DFT results

Within DFT-PBEsol, tetragonal Ni<sub>2</sub>ReRh<sub>5</sub> (space group I4/mmm) (at a pressure of 4 GPa) is found to have a change in volume of -1.367 %.
trigonal Br<sub>6</sub>MgSbTl (space group P312) (at a pressure of 2 GPa) was studied in DFT-HSE06, where its change in volume equals -10.54 %.
Within DFT-r2SCAN, tetragonal S<sub>4</sub>Zr<sub>5</sub> (space group I4/m) (at a pressure of 20 GPa) is found to have a change in volume of -15.55 %.
rhombohedral AgIn<sub>3</sub>Ni<sub>8</sub> (space group R3m) (at a pressure of 10 GPa) was studied in DFT-r2SCAN, where its change in volume equals -5.309 %.
Within DFT-r2SCAN, rhombohedral C<sub>3</sub>Cr<sub>5</sub>Ga<sub>2</sub> (space group R-3m) (at a pressure of 4 GPa) is found to have a change in volume of -1.770 %.
Within DFT-PBEsol, ThCr2Si2-type As<sub>2</sub>BaPd<sub>2</sub> (space group I4/mmm) (at a pressure of 4.5 GPa) is found to have a change in volume of -4.825 %.
rhombohedral CuGa<sub>4</sub>Ru<sub>3</sub> (space group R-3m) (at a pressure of 8 GPa) was studied in DFT-r2SCAN, where its change in volume equals -3.615 %.
Within DFT-r2SCAN, trigonal AgAl<sub>3</sub>Ti (space group P3m1) (at a pressure of 5 GPa) is found to have a change in volume of -4.639 %.
trigonal AgF<sub>3</sub>Li<sub>2</sub> (space group P-3m1) (at a pressure of 1.5 GPa) was studied in DFT-HSE06, where its change in volume equals -2.022 %.
tetragonal Al<sub>3</sub>NiPt<sub>2</sub> (space group P-4m2) (at a pressure of 12 GPa) was studied in DFT-r2SCAN, where its change in volume equals -6.665 %.
monoclinic C<sub>20</sub>H<sub>8</sub>S<sub>2</sub> (space group P2<sub>1</sub>/c) (at a pressure of 4.5 GPa) was studied in r2SCAN+D3(BJ), where its change in volume equals -15.95 %.
Ce2PdIn8 (space group P4/mmm) (at 1 GPa) was studied in DFT-PBEsol, where its change in volume equals -1.345 %.
rhombohedral Cr<sub>3</sub>Hf<sub>2</sub>N<sub>7</sub>Ti<sub>2</sub> (space group R3m) (at a pressure of 3 GPa) was studied in DFT-PBEsol, where its change in volume equals -1.056 %.
tetragonal CoCuIn (space group I4mm) (at a pressure of 8 GPa) was studied in DFT-r2SCAN, where its change in volume equals -4.709 %.
tetragonal Ga<sub>5</sub>Mn<sub>2</sub> (space group P4/mbm) (at a pressure of 12 GPa) was studied in DFT-PBEsol, where its change in volume equals -7.807 %.
rhombohedral BiCuSn (space group R-3m) (at a pressure of 3 GPa) was studied in DFT-r2SCAN, where its change in volume equals -4.522 %.